DFT results

InSiSe₃ in C2/m
functional: r2SCAN+rVV10
remark: has imaginary modes
most imaginary phonon frequency: -19 cm-1
highest phonon frequency: 462 cm-1
highest longitudinal phonon frequency at gamma: 462 cm-1

HgCu₂SiSe₃S in Cm, electrons as charge carriers
functional: HSE06 with spin–orbit coupling
Seebeck coefficient at 900 K (doping 1e+18 per cm³): -410 μV/K
Seebeck coefficient at 900 K (doping 1e+19 per cm³): -226 μV/K
Seebeck coefficient at 900 K (doping 1e+20 per cm³): -119 μV/K